First-principles data

Within HSE06+D3(BJ), TaNbSe [Imma] (remark: doubtful: it includes the strain energy of another functional's geometry) is found to have an energy relative to the P4mm order with 54% unlike pairs of 2.924 meV/atom.